Relaxed structures from a DFT study of an SnS-type monolayer of SiGeSeTe (Si and Te above, Ge and Se below)

They can include metastable forms, forms that only their symmetry keeps from distorting, and reference structures, such as a clean host or a free molecule. Many lattices were held, and may come from another functional.

A free-standing sheet (1 Ge, 1 Se, 1 Si and 1 Te atoms), loosely relaxed in r2SCAN+rVV10 with the lattice free:
4
Lattice="4.4202 0 0 0 3.9556 0 0 0 17" pbc="T T F"
Ge 2.72 1.978 7.216
Se 0.002 0 7.257
Si 0.336 0 9.639
Te 2.167 1.978 9.888

A free-standing sheet (1 Ge, 1 Se, 1 Si and 1 Te atoms), relaxed in r2SCAN+rVV10 with the lattice free:
4
Lattice="4.369 0 0 0 3.9692 0 0 0 17" pbc="T T F"
Se 0.008 0 7.195
Ge 2.676 1.985 7.173
Si 0.323 0 9.576
Te 2.155 1.985 9.849

A free-standing sheet (1 Ge, 1 Se, 1 Si and 1 Te atoms), relaxed in r2SCAN+rVV10:
4
Lattice="4.369 0 0 0 3.9692 0 0 0 17" pbc="T T F"
Se 0.199 0 7.139
Ge 2.383 1.985 7.224
Si 0.199 0 9.5
Te 2.383 1.985 9.886

A free-standing sheet (1 Ge, 1 Se, 1 Si and 1 Te atoms), relaxed in r2SCAN+rVV10:
4
Lattice="4.369 0 0 0 3.9692 0 0 0 17" pbc="T T F"
Se 0.009 0 7.196
Ge 2.675 1.984 7.176
Si 0.324 0 9.577
Te 2.155 1.985 9.851

A free-standing sheet (1 Ge, 1 Se, 1 Si and 1 Te atoms), relaxed in r2SCAN+rVV10:
4
Lattice="4.369 0 0 0 3.9692 0 0 0 17" pbc="T T F"
Se 0.389 0 7.185
Ge 2.091 1.985 7.161
Si 0.073 0 9.565
Te 2.61 1.985 9.838

A free-standing sheet (1 Ge, 1 Se, 1 Si and 1 Te atoms), relaxed in r2SCAN+rVV10:
4
Lattice="4.369 0 0 0 3.9692 0 0 0 17" pbc="T T F"
Se 1.279 0 6.903
Ge 2.704 1.985 8.008
Si 4.34 0 8.842
Te 1.21 1.985 10.247

A free-standing sheet (1 Ge, 1 Se, 1 Si and 1 Te atoms), relaxed in r2SCAN+rVV10 with the lattice free:
4
Lattice="4.0713 0 0 0 4.0713 0 0 0 17" pbc="T T F"
Se 0.185 0 7.126
Ge 2.221 2.036 7.221
Si 0.185 0 9.5
Te 2.221 2.036 9.903

A free-standing sheet (1 Ge, 1 Se, 1 Si and 1 Te atoms), relaxed in r2SCAN+rVV10 with the lattice free:
4
Lattice="4.1111 0.0195 0 0.0195 4.1111 0 0 0 17" pbc="T T F"
Se 0.109 4.014 7.146
Ge 2.394 2.208 7.199
Si 0.244 0.058 9.527
Te 2.15 1.964 9.878

A free-standing sheet (1 Ge, 1 Se, 1 Si and 1 Te atoms), relaxed in r2SCAN+rVV10:
4
Lattice="4.369 0 0 0 3.9692 0 0 0 17" pbc="T T F"
Ge 2.383 2.196 7.208
Se 0.199 3.842 7.153
Si 0.199 0.048 9.518
Te 2.383 1.852 9.871

A free-standing sheet (1 Ge, 1 Se, 1 Si and 1 Te atoms), relaxed in r2SCAN+rVV10 while held at one point of the path of reversal:
4
Lattice="4.369 0 0 0 3.9692 0 0 0 17" pbc="T T F"
Se 0.251 0 7.134
Ge 2.206 1.985 7.203
Si 0.381 0 9.522
Te 2.326 1.985 9.891

A free-standing sheet (1 Ge, 1 Se, 1 Si and 1 Te atoms), relaxed in r2SCAN+rVV10 while held at one point of the path of reversal:
4
Lattice="4.369 0 0 0 3.9692 0 0 0 17" pbc="T T F"
Ge 2.384 2.199 7.216
Se 0.199 3.841 7.163
Si 0.197 0.048 9.528
Te 2.383 1.851 9.879

A free-standing sheet (1 Ge, 1 Se, 1 Si and 1 Te atoms), relaxed in r2SCAN with the lattice free:
4
Lattice="4.4993 0 0 0 3.9492 0 0 0 17" pbc="T T F"
Ge 2.789 1.975 7.208
Se 4.489 0 7.27
Si 0.354 0 9.648
Te 2.185 1.975 9.874

A free-standing sheet (1 Ge, 1 Se, 1 Si and 1 Te atoms), relaxed in r2SCAN:
4
Lattice="4.4993 0 0 0 3.9492 0 0 0 17" pbc="T T F"
Se 0.205 0 7.166
Ge 2.454 1.975 7.249
Si 0.205 0 9.52
Te 2.454 1.975 9.9

A free-standing sheet (1 Ge, 1 Se, 1 Si and 1 Te atoms), relaxed in r2SCAN:
4
Lattice="4.4993 0 0 0 3.9492 0 0 0 17" pbc="T T F"
Se 4.489 0 7.241
Ge 2.789 1.974 7.181
Si 0.354 0 9.618
Te 2.185 1.975 9.846

A free-standing sheet (1 Ge, 1 Se, 1 Si and 1 Te atoms), relaxed in r2SCAN:
4
Lattice="4.4993 0 0 0 3.9492 0 0 0 17" pbc="T T F"
Se 0.318 0 7.186
Ge 2.047 1.975 7.169
Si 0.512 0 9.601
Te 2.44 1.975 9.879

A free-standing sheet (1 Ge, 1 Se, 1 Si and 1 Te atoms), relaxed in r2SCAN:
4
Lattice="4.4993 0 0 0 3.9492 0 0 0 17" pbc="T T F"
Se 1.328 0 6.918
Ge 2.772 1.975 8.015
Si 4.483 0 8.834
Te 1.234 1.975 10.233

A free-standing sheet (1 Ge, 1 Se, 1 Si and 1 Te atoms), relaxed in r2SCAN with the lattice free:
4
Lattice="4.0876 0 0 0 4.0876 0 0 0 17" pbc="T T F"
Se 0.186 0 7.147
Ge 2.23 2.044 7.245
Si 0.186 0 9.52
Te 2.23 2.044 9.923

A free-standing sheet (1 Ge, 1 Se, 1 Si and 1 Te atoms), relaxed in r2SCAN with the lattice free:
4
Lattice="4.1339 0.0232 0 0.0232 4.1339 0 0 0 17" pbc="T T F"
Ge 2.418 2.231 7.216
Se 0.108 4.032 7.172
Si 0.248 0.062 9.553
Te 2.157 1.97 9.893

A free-standing sheet (1 Ge, 1 Se, 1 Si and 1 Te atoms), relaxed in r2SCAN:
4
Lattice="4.4993 0 0 0 3.9492 0 0 0 17" pbc="T T F"
Ge 2.454 2.214 7.229
Se 0.205 3.815 7.183
Si 0.205 0.037 9.54
Te 2.454 1.833 9.882

A free-standing sheet (1 Ge, 1 Se, 1 Si and 1 Te atoms), relaxed in r2SCAN while held at one point of the path of reversal:
4
Lattice="4.4993 0 0 0 3.9492 0 0 0 17" pbc="T T F"
Se 0.341 0.002 7.129
Ge 2.231 1.969 7.191
Si 0.446 0.002 9.545
Te 2.299 1.976 9.912

A free-standing sheet (1 Ge, 1 Se, 1 Si and 1 Te atoms), relaxed in r2SCAN:
4
Lattice="4.4993 0 0 0 3.9492 0 0 0 17" pbc="T T F"
Se 0.42 0 7.229
Ge 2.12 1.975 7.166
Si 0.055 0 9.607
Te 2.722 1.975 9.833

A free-standing sheet (1 Ge, 1 Se, 1 Si and 1 Te atoms), relaxed in PBEsol with the lattice free:
4
Lattice="4.1117 0 0 0 4.0036 0 0 0 17" pbc="T T F"
Se 0.069 0 7.189
Ge 2.411 2.002 7.277
Si 0.254 0 9.576
Te 2.125 2.002 9.958

A free-standing sheet (1 Ge, 1 Se, 1 Si and 1 Te atoms), relaxed in PBEsol:
4
Lattice="4.1117 0 0 0 4.0036 0 0 0 17" pbc="T T F"
Se 0.187 0 7.102
Ge 2.243 2.002 7.224
Si 0.187 0 9.482
Te 2.243 2.002 9.899

A free-standing sheet (1 Ge, 1 Se, 1 Si and 1 Te atoms), relaxed in PBEsol:
4
Lattice="4.1117 0 0 0 4.0036 0 0 0 17" pbc="T T F"
Se 0.069 0.001 7.136
Ge 2.411 1.999 7.225
Si 0.255 0.001 9.523
Te 2.125 2.003 9.906

A free-standing sheet (1 Ge, 1 Se, 1 Si and 1 Te atoms), relaxed in PBEsol:
4
Lattice="4.1117 0 0 0 4.0036 0 0 0 17" pbc="T T F"
Se 0.305 0 7.115
Ge 2.075 2.002 7.203
Si 0.119 0 9.502
Te 2.361 2.002 9.885

A free-standing sheet (1 Ge, 1 Se, 1 Si and 1 Te atoms), relaxed in PBEsol:
4
Lattice="4.1117 0 0 0 4.0036 0 0 0 17" pbc="T T F"
Se 1.18 0 6.879
Ge 2.565 2.002 7.974
Si 4.061 0 8.878
Te 1.166 2.002 10.269

A free-standing sheet (1 Ge, 1 Se, 1 Si and 1 Te atoms), relaxed in PBEsol with the lattice free:
4
Lattice="4.0283 0 0 0 4.0283 0 0 0 17" pbc="T T F"
Se 0.183 0 7.098
Ge 2.197 2.014 7.224
Si 0.183 0 9.479
Te 2.197 2.014 9.905

A free-standing sheet (1 Ge, 1 Se, 1 Si and 1 Te atoms), relaxed in PBEsol with the lattice free:
4
Lattice="4.0458 0.0091 0 0.0091 4.0458 0 0 0 17" pbc="T T F"
Se 0.126 3.979 7.108
Ge 2.305 2.121 7.212
Si 0.222 0.038 9.494
Te 2.148 1.964 9.893

A free-standing sheet (1 Ge, 1 Se, 1 Si and 1 Te atoms), relaxed in PBEsol:
4
Lattice="4.1117 0 0 0 4.0036 0 0 0 17" pbc="T T F"
Se 0.187 3.908 7.11
Ge 2.243 2.134 7.212
Si 0.187 0.053 9.494
Te 2.243 1.913 9.89

A free-standing sheet (1 Ge, 1 Se, 1 Si and 1 Te atoms), relaxed in PBEsol while held at one point of the path of reversal:
4
Lattice="4.1117 0 0 0 4.0036 0 0 0 17" pbc="T T F"
Se 0.243 0 7.104
Ge 2.202 2.002 7.22
Si 0.14 0 9.485
Te 2.274 2.002 9.897

A free-standing sheet (1 Ge, 1 Se, 1 Si and 1 Te atoms), relaxed in PBEsol while held at one point of the path of reversal:
4
Lattice="4.1117 0 0 0 4.0036 0 0 0 17" pbc="T T F"
Se 0.186 3.908 7.13
Ge 2.243 2.132 7.233
Si 0.187 0.054 9.515
Te 2.243 1.913 9.911

A free-standing sheet (1 Ge, 1 Se, 1 Si and 1 Te atoms), relaxed in LDA with the lattice free:
4
Lattice="4.0774 0 0 0 3.9775 0 0 0 17" pbc="T T F"
Se 0.071 0 7.196
Ge 2.387 1.989 7.278
Si 0.249 0 9.574
Te 2.112 1.989 9.952

A free-standing sheet (1 Ge, 1 Se, 1 Si and 1 Te atoms), relaxed in LDA:
4
Lattice="4.0774 0 0 0 3.9775 0 0 0 17" pbc="T T F"
Se 0.185 0 7.11
Ge 2.224 1.989 7.224
Si 0.185 0 9.481
Te 2.224 1.989 9.891

A free-standing sheet (1 Ge, 1 Se, 1 Si and 1 Te atoms), relaxed in LDA:
4
Lattice="4.0774 0 0 0 3.9775 0 0 0 17" pbc="T T F"
Se 0.07 0.001 7.143
Ge 2.387 1.986 7.226
Si 0.25 0.001 9.521
Te 2.112 1.99 9.899

A free-standing sheet (1 Ge, 1 Se, 1 Si and 1 Te atoms), relaxed in LDA:
4
Lattice="4.0774 0 0 0 3.9775 0 0 0 17" pbc="T T F"
Se 0.3 0 7.122
Ge 2.061 1.989 7.205
Si 0.121 0 9.5
Te 2.337 1.989 9.878

A free-standing sheet (1 Ge, 1 Se, 1 Si and 1 Te atoms), relaxed in LDA:
4
Lattice="4.0774 0 0 0 3.9775 0 0 0 17" pbc="T T F"
Se 1.167 0 6.89
Ge 2.547 1.989 7.969
Si 4.018 0 8.882
Te 1.164 1.989 10.259

A free-standing sheet (1 Ge, 1 Se, 1 Si and 1 Te atoms), relaxed in LDA with the lattice free:
4
Lattice="4.0012 0 0 0 4.0012 0 0 0 17" pbc="T T F"
Se 0.182 0 7.106
Ge 2.182 2.001 7.224
Si 0.182 0 9.478
Te 2.182 2.001 9.897

A free-standing sheet (1 Ge, 1 Se, 1 Si and 1 Te atoms), relaxed in LDA with the lattice free:
4
Lattice="4.0169 0.0078 0 0.0078 4.0169 0 0 0 17" pbc="T T F"
Se 0.125 3.951 7.115
Ge 2.285 2.103 7.212
Si 0.219 0.037 9.492
Te 2.134 1.952 9.885

A free-standing sheet (1 Ge, 1 Se, 1 Si and 1 Te atoms), relaxed in LDA:
4
Lattice="4.0774 0 0 0 3.9775 0 0 0 17" pbc="T T F"
Se 0.185 3.883 7.117
Ge 2.224 2.118 7.212
Si 0.185 0.051 9.492
Te 2.224 1.903 9.883

A free-standing sheet (1 Ge, 1 Se, 1 Si and 1 Te atoms), relaxed in LDA while held at one point of the path of reversal:
4
Lattice="4.0774 0 0 0 3.9775 0 0 0 17" pbc="T T F"
Se 0.243 0 7.112
Ge 2.18 1.989 7.22
Si 0.14 0 9.484
Te 2.256 1.989 9.889

A free-standing sheet (1 Ge, 1 Se, 1 Si and 1 Te atoms), relaxed in LDA while held at one point of the path of reversal:
4
Lattice="4.0774 0 0 0 3.9775 0 0 0 17" pbc="T T F"
Se 0.185 3.883 7.138
Ge 2.224 2.115 7.233
Si 0.186 0.052 9.513
Te 2.224 1.904 9.904

A free-standing sheet (4 Ge, 4 Se, 4 Si and 4 Te atoms), loosely relaxed in r2SCAN+rVV10:
16
Lattice="8.738 0 0 0 7.9384 0 0 0 17" pbc="T T F"
Se 0.428 0.018 7.185
Se 4.794 0.021 7.187
Ge 2.128 2.006 7.163
Ge 6.495 2.003 7.159
Se 0.425 3.99 7.187
Se 4.797 3.987 7.185
Ge 2.126 5.972 7.159
Ge 6.497 5.975 7.162
Si 0.113 0.019 9.567
Si 4.478 0.017 9.569
Si 0.109 3.987 9.569
Si 4.483 3.988 9.567
Te 2.648 2.002 9.839
Te 7.023 2.002 9.837
Te 2.654 5.971 9.837
Te 7.017 5.971 9.839
